Simulation summary

GGA-PBEsol predicts that YK2CsI6 in R3 has a calculated widest DOS gap near the Fermi level EF of 3.564 eV and a calculated energy gap between occupied and unoccupied states of 3.564 eV.

PET-OMat-S (machine-learned potential) predicts that AlWNb4 in C2/m has an average volume per atom of 17.7 A^3/atom.

GGA-PBEsol gives a (010) slab of HgMgS2 in Cm (7.6 Å thick) a VBM depth below vacuum of 5.94 eV.

HSE predicts that a (11-20)-oriented slab of AlW2 (thickness ≈ 13 Å, indexed as {110} in the underlying cubic cell, Ge substituted for the outermost Al) has a DOS near EF (about ±0.2 eV) of 0.342 states/eV per atom.

PET-OMat-S (machine-learned potential) predicts that the (010) surface of InAl2As3 in Cc (6.2 Å film) has a surface energy γ of 0.62 J/m2.

GGA-PBEsol gives a neutral missing Sr atom in Ni2SrGe in P6_3/mmc (periodic cell with 32 atoms) a DOS near EF (about ±0.4 eV) of 0.625 states/eV per atom.

GGA-PBEsol gives a neutral missing Ga atom (2-fold site) in Ga3Cr in P4_2/mnm (periodic cell with 32 atoms) (remark: doubtful: the moment doesn't fit the electron count, so bands are partly filled on this k-mesh) a calculated energy gap between occupied and unoccupied states of 0.000 eV.

r2SCAN+rVV10 gives Mo substituting for vanadium in Au2VNb2 in I4/mmm (1 out of 5) a DOS near EF (about ±0.4 eV) of 0.652 states/eV per atom.

MS-PBEl gives In substituting for Al in AlTlAg2S4 in I-4 (1 out of 4) (remark: doubtful: it includes the strain energy of another functional's geometry) a substitution energy of 1.54 eV.

TM predicts that a 2D sheet of SbS2 in C2/m (1 layer thick) has a calculated Eg of 1.53 eV.

GGA-PBEsol gives a neutral missing Ag atom (12-fold site) in InCuAg4 in P4/mmm (24-atom supercell, referenced to the pure elements) an energy of formation of 0.59 eV.

r²SCAN gives Mn substituting for Be in orthorhombic BeSiN2 in Pna2_1 (1 out of 8) a total magnetic moment per cell of 5 μ_B and a maximum site-projected spin moment of 3.958 μ_B.

HSE gives a (100) slab of SrTeO4 in Pbcn (8.4 Å thick) an avg. NN distance rNN of 1.966 Å, a slab thickness between the outermost nuclei of 7.785 Å and a separation of the closest pair of atoms of 1.835 Å.

r²SCAN predicts that a (010) slab of Pb3SeTe2 in C2/c (20.2 Å thick) has an avg. NN distance rNN of 3.055 Å, a slab thickness between the outermost nuclei of 18.53 Å and a separation of the closest pair of atoms of 2.908 Å.

PET-OMat-S (machine-learned potential) gives BiSnPd2In in C2/m an average volume per atom of 23.2 A^3/atom.

GGA-PBEsol gives NdKS2 in R-3m a maximum site-projected spin moment of 2.908 μ_B.